According to PBEsol, Sc3Zr3MnBi2 (space group #189) has a formation energy from the elements of -0.40 eV per atom. According to optB88-vdW, Zr_V (15-fold site) in V6Cr7 (space group #166) (1 out of 24) (remark: doubtful: it includes the strain energy of another functional's geometry) has a substitution energy E_sub of 0.30 eV. At the LDA level, Co16Ni2P9 (space group P1) (far pair) shows a density of states within about 0.4 eV of the Fermi energy of 1.002 states/eV per atom, a spin polarization ratio near the Fermi energy of -33.16 %, a total magnetic moment per cell of 6.301 μ_B and a largest local spin magnetic moment μ_spin of 0.857 μ_B. At the HSE06 level, RuCoCu2 (space group #123) (remark: doubtful: it includes the strain energy of another functional's geometry) shows a formation energy from the elements of 0.21 eV per atom. At the HSE06 level, the (11-20) Hf6CN2 surface (space group #162) (11.1-Å-thick slab) shows a density of states within about 0.2 eV of the Fermi energy of 0.564 states/eV per atom. At the BLYP level, Sr4IrO6 (space group #167) (remark: doubtful: it includes the strain energy of another functional's geometry) shows a formation energy from the elements of -2.40 eV per atom. According to PBEsol, Li2AgAsSe3S (space group #8) has a hole effective mass (harmonic mean over directions) of 1.238 m_e, a polycrystalline shear modulus in the Voigt-Reuss-Hill approximation of 9.97 GPa, a polycrystalline Young's modulus (Hill) of 27.22 GPa, a highest Γ-point phonon frequency of the simulation cell of 424.4 1/cm, an E_mix (ref. Li2AgAsS4 and Li2AgAsSe4, both I-42m) of -0.730 meV/atom and a Poisson's ratio (Voigt–Reuss–Hill average) of 0.365. According to HSE06, KScTe4 (space group #125) has a volume of 32.3 A^3/atom. At the r2SCAN level, the (100) Hf4Rh3Zn surface (space group #139) (9.2-Å-thick slab) shows a surface energy γ of 1.62 J m⁻². According to PBEsol, Au_Fe (site 1 of 4) in Nb3CrFe8 (space group #8) (1 out of 24) (remark: doubtful: the cells may be in different spin or electronic states, so their differences needn't come from the stated change) has a substitution energy E_sub of 1.41 eV. At the HISS level, Hf9Zr3N5F (space group #2) (close dopant pair) shows a density of states within about 0.4 eV of the Fermi energy of 0.335 states/eV per atom. At the HSE06 level, the (101) Ti5CuAl4 surface (space group #123) (11.1-Å-thick slab) shows a work function φ of 3.68 eV. At the HISS level, Cl_S in Sc5Sb3S (space group #162) (1 out of 6) shows a density of states within about 0.4 eV of the Fermi energy of 0.484 states/eV per atom. At the GAM level, the (010) Hg3Zn2Se2Te3 surface (space group #8) (8.7-Å-thick slab) shows an electron affinity χ of 4.07 eV. At the HSE06 level, Hf_Sr in cubic perovskite strontium metasilicate (1 out of 8) (remark: doubtful: the moment doesn't fit the electron count, so bands are partly filled on this k-mesh) shows a calculated max. energy gap near EF of 2.896 eV, a calculated occupied-unoccupied gap of 0.000 eV, a total magnetic moment per cell of 1 μ_B and a largest local spin magnetic moment μ_spin of 0.045 μ_B. According to r2SCAN, V_Pt⁰ (site 4 of 4) in Y2Pt9Ag (space group #123) (supercell of 24 atoms) has an average nearest-neighbor outward relaxation at the defect site of -0.033 Å and a maximum host-atom displacement of 0.164 Å.